Computed values

When Sc2TiO5 [Cmc21] is calculated with GW (G0W0 from r²SCAN), the computed VBM–CBM gap is 5.30 eV. When holes in KCrO3Cl [P21/c] is calculated with HSE06 + SOC (remark: The holes are so heavy that they may hop rather than move in bands, which the calculation assumes), the thermoelectric power at 600 K and a carrier density of 1e+18 cm⁻³ is 856 μV/K, the thermoelectric power at 600 K and a carrier density of 1e+19 cm⁻³ is 657 μV/K, the thermoelectric power at 600 K and a carrier density of 1e+20 cm⁻³ is 459 μV/K and the thermoelectric power at 600 K and a carrier density of 1e+21 cm⁻³ is 258 μV/K. We ran r²SCAN+rVV10 on Cu$_2$Al$_2$Te$_3$Se [C2] and found that its root mean square displacement (RMSD) of Cu along the crystallographic a axis at 298 K is 0.126 Å, its rms displacement of Cu along the b axis at 298 K is 0.128 Å, its rms thermal displacement of Cu atoms parallel to c at 298 K is 0.129 Å, its root mean square displacement (RMSD) of Al along the crystallographic a axis at 298 K is 0.101 Å, its rms displacement of Al along the b axis at 298 K is 0.105 Å and its rms thermal displacement of Al atoms parallel to c at 298 K is 0.103 Å. We ran r2SCAN on PuSe$_2$ [P4/nmm] and found that its daylight transmittance of a 10 nm film is 57 %. When Ca3NiPd6Pt2 [R-3m] is calculated with r2SCAN, the platinum electric field gradient (V$_{zz}$) is -6.17 ×10²¹ V/m² and the electric field gradient asymmetry η at the platinum nucleus is 0.00. When hole transport in Ge$_3$As$_2$Se$_6$ [R-3m] is calculated with r²SCAN + SOC (remark: The undoped crystal's own electrons and holes change the coefficient by 10 μV/K or more up to 10¹⁹ per cm³ at 600 K and up to 10²⁰ at 900 K, and the second set's often at heavier doping and lower temperature too. Those values hang on the gap, and on giving electrons and holes the same relaxation time. r2SCAN usually makes a gap too narrow. HSE06 gives these bands a gap of 0.54 eV), the peak τ-scaled power factor σS²/τ at 300 K is 22 ×10¹⁰ W/(m K² s), the peak τ-scaled power factor σS²/τ at 600 K is 52 ×10¹⁰ W/(m K² s) and the peak τ-scaled power factor σS²/τ at 900 K is 72 ×10¹⁰ W/(m K² s). We ran r²SCAN+rVV10 on HgCd$_3$S$_4$ [Pmn2$_1$] and found that its root mean square displacement (RMSD) of S along the crystallographic a axis at 298 K is 0.127 Å, its rms displacement of S along the b axis at 298 K is 0.127 Å and its rms thermal displacement of S atoms parallel to c at 298 K is 0.128 Å. When Ti$_2$FeIn [P4/mmm] is calculated with r²SCAN + SOC, the magnetocrystalline anisotropy energy per unit volume is -0.036 MJ/m³ and the anisotropy energy E$_{ani}$ is -0.015 meV per magnetic atom. When FeB(001) deposited on InPS$_4$(100) is calculated with r²SCAN+rVV10, the minimum interfacial distance is 2.19 Å and the interface dipole (ID) is -0.97 eV. We ran r2SCAN on La$_3$PdCu$_3$ [Imm2] and found that its product of resistivity and electron mean free path along the least favourable axis is 43.5 ×10⁻¹⁶ Ω m². We ran r²SCAN+rVV10 on Rb$_2$HgTe$_2$ [Ibam] and found that its modulus of the mercury nuclear quadrupole coupling e²Qq/h is 25.7 MHz and its maximum mercury nuclear quadrupole resonance (NQR) frequency is 13.3 MHz. We ran r²SCAN + SOC on AlCrF5 [Immm] and found that its anisotropy field is 1.0 T. When the 197Au Mössbauer spectrum of BaAuAl2 [Cmcm] is calculated with r2SCAN, the Au Mössbauer ΔE$_Q$ is 1.80 mm/s, the gold electric field gradient (V$_{zz}$) is 15.6 ×10²¹ V/m² and the electric field gradient asymmetry η at the gold nucleus is 0.74. We ran r2SCAN on CaIr2Zn3 [Cmcm] and found that its modulus of the iridium nuclear quadrupole coupling e²Qq/h is 752 MHz and its maximum iridium nuclear quadrupole resonance (NQR) frequency is 381 MHz. We ran r²SCAN with HSE06 band edges on a C atom occupying an O lattice site ($\mathrm{C_{O}}$) in Ba$_3$P$_6$O$_6$N$_8$ [P-3] (Δμ from equilibrium with the host's decomposition products) and found that its formation energy E$_f$ of the defect with charge +3 for a Fermi level at the top of the valence band is 1.79 eV and its formation energy E$_f$ of the defect with charge +2 for a Fermi level at the top of the valence band is 2.24 eV. When Hf$_4$Co$_4$Si$_7$ [I4/mmm] is calculated with r2SCAN, the lowest plasmon frequency is 20.11 eV and the spectral width of the hyperbolic regime is 0.00 eV. We ran r²SCAN with HSE06 band edges on a Mg atom occupying a Cu lattice site ($\mathrm{Mg_{Cu}}$) in CuNbO$_3$ [C2/m] (Wyckoff 4i, x = 0.22, y = 0, z = 0.21, growth conditions giving the defect its lowest formation energy) (remark: further charges may be stable) and found that its ΔH$_f$ (E$_F$ = E$_{VBM}$ + E$_g$/2) is 1.24 eV. When YAgAu$_2$Al$_2$ [P-3m1] is calculated with r2SCAN, the silver electric field gradient (V$_{zz}$) is -0.22 ×10²¹ V/m², the gold electric field gradient (V$_{zz}$) is 10.8 ×10²¹ V/m² and the electric field gradient asymmetry η at the gold nucleus is 0.00. When Ba2Rh [P63mc] is calculated with r²SCAN+rVV10, the product of resistivity and electron mean free path along the least favourable axis is 76.6 ×10⁻¹⁶ Ω m². When Zr$_4$V$_4$Ni$_3$Ru [Amm2] is calculated with r²SCAN + SOC, the orbital moment of Ru for c-axis magnetisation is 0.005 μB. When an O–H defect pair ($\mathrm{O_{i}}$–$\mathrm{H_{i}}$) in monoclinic ZrO$_2$ [P2$_1$/c] is calculated with HSE06, the μ$_{spin}$(q = +3) is 0 μB. We ran r²SCAN + SOC on La$_2$MgCrO$_6$ [C2/m] and found that its anisotropy energy E$_{ani}$ is 0.0098 meV per magnetic atom. We ran r2SCAN on the 197Au Mössbauer spectrum of Y2AuO2 [I4/mmm] and found that its Au Mössbauer ΔE$_Q$ is 3.82 mm/s, its gold electric field gradient (V$_{zz}$) is 36.0 ×10²¹ V/m² and its electric field gradient asymmetry η at the gold nucleus is 0.00. We ran r2SCAN on Sr3FeSn2O9 [P-3m1] and found that its spin wave stiffness parameter D$_{sw}$ is 189 meV Å² and its exchange stiffness parameter is 1.6 pJ/m. We ran r²SCAN+rVV10 with HSE06 band edges on I4/mmm Bi2O2Te(101) on P42/mnm MgF2(110) (remark: this method missed its lab check) and found that its conduction band offset of the film with respect to the substrate is -1.99 eV. We ran r²SCAN+U shifted to the HSE06 gap on CoRhF$_6$ [P-1] and found that its computed onset energy in excess of the band gap E$_g$ is 0.00 eV, its direct absorption edge (α = 10 μm⁻¹) is 1.16 eV, its direct absorption coefficient at 589 nm is 0.062 per μm and its photovoltaic efficiency limit of a 0.5 μm film from direct optical transitions is 29.8 %. We ran r²SCAN+rVV10 on the 197Au Mössbauer spectrum of Rb2AuSb [Cmcm] and found that its Au Mössbauer ΔE$_Q$ is -5.28 mm/s, its gold electric field gradient (V$_{zz}$) is -49.7 ×10²¹ V/m² and its electric field gradient asymmetry η at the gold nucleus is 0.07. When Co(O2)F2 [P2/c] is calculated with r²SCAN+U+rVV10, the computed VBM–CBM gap is 2.95 eV. We ran r2SCAN on BaPtGa$_3$ [Cmcm] and found that its platinum electric field gradient (V$_{zz}$) is 13.7 ×10²¹ V/m² and its electric field gradient asymmetry η at the platinum nucleus is 0.02. When amorphous Sb21Se69S10 is calculated with r2SCAN, the low-frequency dielectric constant is 12.351. When a Sb atom occupying a Ge lattice site ($\mathrm{Sb_{Ge}}$) in BaGeO$_3$ [P2$_1$2$_1$2$_1$] (in the growth regime where the defect forms most readily) is calculated with r²SCAN with HSE06 band edges, the formation energy E$_f$ of the defect with charge +1 for a Fermi level at the top of the valence band is -1.72 eV, the formation energy E$_f$ of the defect with charge 0 for a Fermi level at the top of the valence band is 1.84 eV and the formation energy E$_f$ of the defect with charge -1 for a Fermi level at the top of the valence band is 5.62 eV. When recoil-free γ-ray resonance absorption by gold-197 in Ba$_6$Pd$_3$Au [P2$_1$/m] is calculated with r2SCAN, the Au Mössbauer ΔE$_Q$ is -0.77 mm/s, the gold electric field gradient (V$_{zz}$) is -7.23 ×10²¹ V/m² and the electric field gradient asymmetry η at the gold nucleus is 0.06.